| Compound | System | Functional | Remark | Result |
|---|---|---|---|---|
| amorphous In-Ga-Zn oxide (In:Ga:Zn = 5:1:3) | In atom (bonded to 4 O; to 5 O without the defect; 2.19 Å from the defect) at an O vacancy (charge 0; the missing O was bonded to 4 In; nearest metals In at 1.8 Å, In at 2.2 Å, In at 2.3 Å, In at 2.5 Å and In at 3.7 Å) | LAK on r²SCAN geometries | such values missed their lab check, which had only other elements; a learned potential made the glass | C_Q(¹¹⁵In) 261 MHz |
| amorphous In2O3 | In atom (neighbours O at 2.04, 2.08, 2.19, 2.19 and 2.33 Å; nearest metal In at 3.17 Å; 2.91 Å from the defect) at interstitial H (charge +1; as a hydroxyl; nearest metals In at 2.6 Å, In at 2.8 Å, In at 2.9 Å, In at 3.2 Å and In at 3.3 Å) | HSE06 on r²SCAN geometries | such values missed their lab check, which had only other elements; a learned potential made the glass; the sign means little, as η is near 1 | C_Q(¹¹⁵In) -245 MHz; ηQ 0.98 |
| non-crystalline In-Zn oxide of metal composition In:Zn = 5:1 | In atom (bonded to 6 O at 2.11 to 2.59 Å), quenched structure 1, no defects | r²SCAN with semicore states | such values missed their lab check, which had only other elements; a learned potential made the glass | C_Q(¹¹⁵In) -223 MHz |
| non-crystalline In-Zn oxide of metal composition In:Zn = 1:3 | In atom (bonded to 6 O; 3.91 Å from the defect) at an O vacancy (charge +2; the missing O was bonded to 1 In and 4 Zn; nearest metals Zn at 2.0 Å, Zn at 2.0 Å, In at 2.3 Å, Zn at 2.8 Å and Zn at 2.9 Å) | HSE06 on r²SCAN geometries | such values missed their lab check, which had only other elements; a learned potential made the glass | C_Q(¹¹⁵In) -96 MHz |
| non-crystalline InGaZnO4 formed by cooling at 270 kelvin per picosecond | In atom (bonded to 5 O at 2.07 to 2.26 Å), quenched structure 2, no defects | r²SCAN with semicore states | such values missed their lab check, which had only other elements; a learned potential made the glass | C_Q(¹¹⁵In) 145 MHz |
| amorphous In-Zn oxide (In:Zn = 1:1) | In atom (bonded to 6 O; 2.98 Å from the defect) at interstitial H (charge +1; as a hydroxyl; nearest metals Zn at 2.4 Å, Zn at 2.6 Å, In at 2.6 Å, In at 2.8 Å and In at 3.0 Å) | LAK on r²SCAN geometries | such values missed their lab check, which had only other elements; a learned potential made the glass | C_Q(¹¹⁵In) -127 MHz |
| a-In–Ga–Zn–O with cation ratio In:Ga:Zn = 4:1:1 | In atom (bonded to 6 O; 3.89 Å from the defect) at interstitial H (charge -1; as a hydroxyl; nearest metals Zn at 2.5 Å, In at 2.8 Å, In at 2.8 Å, Ga at 3.0 Å and Ga at 3.1 Å) | HSE06 on r²SCAN geometries | such values missed their lab check, which had only other elements; a learned potential made the glass; it may ionize in a larger cell; metals trap two of the electrons, and in HSE06 such forms are almost never as stable as charge +1 | C_Q(¹¹⁵In) 174 MHz |
| a-In–Ga–Zn–O with cation ratio In:Ga:Zn = 3:1:1 | In atom (bonded to 5 O and 1 H; to 6 O without the defect; 2.22 Å from the defect) at an O vacancy holding one H (charge +1; as H on metal; the missing O was bonded to 3 In; nearest metals In at 2.0 Å, In at 2.1 Å, In at 2.2 Å, In at 3.2 Å and Ga at 3.6 Å) | DFT-r2SCAN | such values missed their lab check, which had only other elements; a learned potential made the glass | C_Q(¹¹⁵In) -339 MHz; ηQ 0.75 |
| a-In–Ga–Zn–O with cation ratio In:Ga:Zn = 1:2:1 | In atom (bonded to 5 O at 2.07 to 2.24 Å), quenched structure 2, no defects | HSE06 on r²SCAN geometries | such values missed their lab check, which had only other elements; a learned potential made the glass | C_Q(¹¹⁵In) 300 MHz |
| a-In–Ga–Zn–O with cation ratio In:Ga:Zn = 2:1:3 | In atom (bonded to 6 O; 3.96 Å from the defect) at interstitial H (charge +1; as a hydroxyl; nearest metals Zn at 2.5 Å, Zn at 2.5 Å, In at 2.7 Å, Zn at 2.7 Å and In at 3.0 Å) | LAK on r²SCAN geometries | such values missed their lab check, which had only other elements; a learned potential made the glass | C_Q(¹¹⁵In) 237 MHz |
| amorphous In-Ga-Zn oxide (In:Ga:Zn = 2:1:1) | In atom (bonded to 6 O; 2.56 Å from the defect) at an O vacancy (charge +2; the missing O was bonded to 3 In and 1 Zn; nearest metals In at 2.2 Å, In at 2.6 Å, Zn at 2.7 Å, In at 2.7 Å and In at 3.3 Å) | HSE06 on r²SCAN geometries | such values missed their lab check, which had only other elements; a learned potential made the glass; includes a lasting rearrangement of the glass | C_Q(¹¹⁵In) 269 MHz |
| a-In–Ga–Zn–O with cation ratio In:Ga:Zn = 3:2:1 | In atom (bonded to 5 O; 3.97 Å from the defect) at an O vacancy holding one H (charge -1; as H on metal; the missing O was bonded to 3 In and 1 Ga; nearest metals Ga at 1.6 Å, In at 1.7 Å, In at 2.3 Å, In at 2.5 Å and Ga at 3.7 Å) | HSE06 on r²SCAN geometries | such values missed their lab check, which had only other elements; a learned potential made the glass; it may ionize in a larger cell; metals trap two of the electrons, and in HSE06 such forms are almost never as stable as charge +1 | C_Q(¹¹⁵In) 225 MHz |
| a-In–Ga–Zn–O with cation ratio In:Ga:Zn = 2:1:2 | In atom (bonded to 5 O at 2.06 to 2.21 Å), quenched structure 2, no defects | DFT-r2SCAN | such values missed their lab check, which had only other elements; a learned potential made the glass | C_Q(¹¹⁵In) 116 MHz; ηQ 0.84 |
| amorphous In-Ga-Zn oxide (In:Ga:Zn = 1:1:2) | In atom (bonded to 5 O; 3.24 Å from the defect) at interstitial H (charge +1; as a hydroxyl; nearest metals In at 2.5 Å, Zn at 2.5 Å, Zn at 2.5 Å, Ga at 2.9 Å and In at 3.2 Å) | LAK on r²SCAN geometries | such values missed their lab check, which had only other elements; a learned potential made the glass | C_Q(¹¹⁵In) -179 MHz |
| non-crystalline In-Ga oxide of metal composition In:Ga = 3:1 | In atom (bonded to 6 O; 3.55 Å from the defect) at an O vacancy (charge +2; the missing O was bonded to 1 In and 2 Ga; nearest metals Ga at 2.1 Å, In at 2.3 Å, Ga at 2.8 Å, In at 3.4 Å and Ga at 3.4 Å) | DFT-r2SCAN | such values missed their lab check, which had only other elements; a learned potential made the glass; includes a lasting rearrangement of the glass | C_Q(¹¹⁵In) 198 MHz; ηQ 0.14 |
| non-crystalline In-Ga oxide of metal composition In:Ga = 1:1 | In atom (bonded to 5 O; 3.45 Å from the defect) at an O vacancy holding one H (charge -1; as H on metal; the missing O was bonded to 1 In and 2 Ga; nearest metals Ga at 1.9 Å, Ga at 2.0 Å, In at 2.2 Å, In at 3.1 Å and Ga at 3.2 Å) | LAK on r²SCAN geometries | such values missed their lab check, which had only other elements; a learned potential made the glass; it may ionize in a larger cell; metals trap two of the electrons, and in HSE06 such forms are almost never as stable as charge +1 | C_Q(¹¹⁵In) -253 MHz |
| a-In–Ga–Zn–O with cation ratio In:Ga:Zn = 4:2:3 | In atom (bonded to 5 O; 3.33 Å from the defect) at an O vacancy holding one H (charge +1; as H on metal; the missing O was bonded to 3 In; nearest metals In at 2.0 Å, In at 2.5 Å, Zn at 2.8 Å, In at 2.9 Å and In at 3.3 Å) | DFT-r2SCAN | such values missed their lab check, which had only other elements; a learned potential made the glass | C_Q(¹¹⁵In) 194 MHz; ηQ 0.64 |
| amorphous In-Ga-Zn oxide (In:Ga:Zn = 10:1:1) | In atom (with a share of the trapped electrons; neighbours O at 2.16, 2.17, 2.18, 2.23 and 2.33 Å; nearest metal In at 3.15 Å; 2.03 Å from the defect) at an O vacancy (charge 0; the missing O was bonded to 3 In; nearest metals In at 1.9 Å, In at 2.0 Å, In at 2.3 Å, In at 3.5 Å and In at 3.8 Å) | DFT-r2SCAN | such values missed their lab check, which had only other elements; a learned potential made the glass; it may ionize in a larger cell | C_Q(¹¹⁵In) 64 MHz; ηQ 0.84 |
| non-crystalline In-Zn oxide of metal composition In:Zn = 2:1 | In atom (bonded to 5 O and 1 H; to 5 O without the defect; 2.02 Å from the defect) at an O vacancy holding two H (charge 0; as two H on metals; the missing O was bonded to 4 In; nearest metals In at 2.1 Å, In at 2.2 Å, In at 2.7 Å, In at 3.0 Å and In at 3.5 Å) | LAK on r²SCAN geometries | such values missed their lab check, which had only other elements; a learned potential made the glass; the structure isn't a minimum in HSE06 | C_Q(¹¹⁵In) -123 MHz |
| non-crystalline In-Ga oxide of metal composition In:Ga = 1:2 | In atom (neighbours O at 2.14, 2.14, 2.18, 2.34, 2.59 and 2.60 Å; H at 1.90 Å; nearest metal In at 3.09 Å; 1.9 Å from the defect) at an O vacancy holding one H (charge +1; as H on metal; the missing O was bonded to 4 In; nearest metals In at 2.1 Å, In at 2.2 Å, In at 2.3 Å, Ga at 3.3 Å and In at 3.6 Å) | HSE06 on r²SCAN geometries | such values missed their lab check, which had only other elements; a learned potential made the glass | C_Q(¹¹⁵In) 243 MHz; ηQ 0.76 |
| a-In–Ga–Zn–O with cation ratio In:Ga:Zn = 2:2:1 | In atom (bonded to 4 O; 3.92 Å from the defect) at interstitial H (charge +1; as a hydroxyl; nearest metals In at 2.5 Å, In at 2.7 Å, In at 2.7 Å, In at 2.7 Å and Zn at 2.7 Å) | DFT-r2SCAN | such values missed their lab check, which had only other elements; a learned potential made the glass; includes a lasting rearrangement of the glass | C_Q(¹¹⁵In) -322 MHz; ηQ 0.66 |
| a-In–Ga–Zn–O with cation ratio In:Ga:Zn = 5:1:6 | In atom (bonded to 6 O; to 5 O without the defect; 3.94 Å from the defect) at interstitial H (charge -1; as H on metal; nearest metals Zn at 1.7 Å, Zn at 1.8 Å, In at 2.6 Å, In at 2.9 Å and Ga at 3.0 Å) | LAK on r²SCAN geometries | such values missed their lab check, which had only other elements; a learned potential made the glass; usually not the lowest form at this charge | C_Q(¹¹⁵In) 337 MHz |
| non-crystalline In-Ga oxide of metal composition In:Ga = 2:1 | In atom (bonded to 6 O at 2.11 to 2.44 Å), quenched structure 2, no defects | LAK on r²SCAN geometries | such values missed their lab check, which had only other elements; a learned potential made the glass | C_Q(¹¹⁵In) -232 MHz |